First-principles data

Zr3Ti3V4Si6 (Amm2), neutral Si vacancy (next to 2 Si, 2 Ti, 4 V and 3 Zr), 32-atom cell | r2SCAN | average outward displacement of the defect's nearest neighbors -0.042 angstrom | largest host-atom relaxation distance 0.524 angstrom
Cs2PSe5 (P-1), neutral Se vacancy (site 5 of 5), 32-atom cell | r2SCAN | average outward displacement of the defect's nearest neighbors -0.765 angstrom | largest host-atom relaxation distance 1.388 angstrom
CdHg4As2I4 (P21), neutral As-on-Hg antisite (site 3 of 4), 44-atom cell | r2SCAN | average outward displacement of the defect's nearest neighbors -0.193 angstrom | largest host-atom relaxation distance 0.345 angstrom
Y8GaTe4S3 (R-3m), neutral Y vacancy (3-fold site), 32-atom cell | r2SCAN | average outward displacement of the defect's nearest neighbors 0.110 angstrom | largest host-atom relaxation distance 0.158 angstrom
ordered In0.5Ga0.5As (Pmc2_1, No. 26), neutral Vac_As (site 2 of 2), supercell of 32 atoms | r2SCAN | average outward displacement of the defect's nearest neighbors -0.172 angstrom | largest host-atom relaxation distance 0.540 angstrom
ordered Sn0.25Si0.75 (Cm, No. 8), neutral Vac_Sn, supercell of 40 atoms | r2SCAN | average outward displacement of the defect's nearest neighbors -0.476 angstrom | largest host-atom relaxation distance 0.668 angstrom
Ti5VC3N3 (Pm, No. 6), neutral Va_Ti (next to 1 C and 5 N), supercell of 24 atoms | r2SCAN | average outward displacement of the defect's nearest neighbors 0.086 angstrom | largest host-atom relaxation distance 0.204 angstrom
ordered Hf1.5Zr0.5Mn (P4/mmm, No. 123), neutral Vac_Hf (4-fold site), supercell of 24 atoms | PBEsol | average outward displacement of the defect's nearest neighbors 0.061 angstrom | largest host-atom relaxation distance 0.119 angstrom
VRuCoNi (Pmmm, No. 47), neutral Va_Ni, supercell of 32 atoms | r2SCAN (remark: doubtful) | average outward displacement of the defect's nearest neighbors -0.025 angstrom | largest host-atom relaxation distance 0.045 angstrom
ordered Mg0.25Cd0.25Zn0.5O (I-42m, No. 121), neutral Mg_Zn, supercell of 32 atoms | r2SCAN | average outward displacement of the defect's nearest neighbors -0.014 angstrom | largest host-atom relaxation distance 0.023 angstrom
YSnSe2O (P4/nmm, No. 129), neutral Se_Sn, supercell of 30 atoms | r2SCAN+D3(BJ) | average outward displacement of the defect's nearest neighbors -0.019 angstrom | largest host-atom relaxation distance 0.155 angstrom
RhNiAuIn (F-43m, No. 216), neutral Vac_Ni, supercell of 32 atoms | r2SCAN | average outward displacement of the defect's nearest neighbors -0.054 angstrom | largest host-atom relaxation distance 0.074 angstrom
ordered In0.2Ga0.8P0.6As0.4 (I-4m2, No. 119), neutral Vac_P (site 2 of 2), supercell of 30 atoms | r2SCAN | average outward displacement of the defect's nearest neighbors -0.083 angstrom | largest host-atom relaxation distance 0.467 angstrom
Zr5Ge3N (P6_3/mcm, No. 193), neutral Vac_N, supercell of 36 atoms | r2SCAN | average outward displacement of the defect's nearest neighbors 0.086 angstrom | largest host-atom relaxation distance 0.087 angstrom
CuCoCr4S8 (F-43m, No. 216), neutral Vac_S (next to 3 Cr and 1 Cu), supercell of 28 atoms | r2SCAN | average outward displacement of the defect's nearest neighbors 0.240 angstrom | largest host-atom relaxation distance 0.539 angstrom
Ta6W5Al (C2/m, No. 12), neutral Vac_Ta (next to 1 Al, 6 Ta and 7 W), supercell of 24 atoms | r2SCAN | average outward displacement of the defect's nearest neighbors -0.026 angstrom | largest host-atom relaxation distance 0.113 angstrom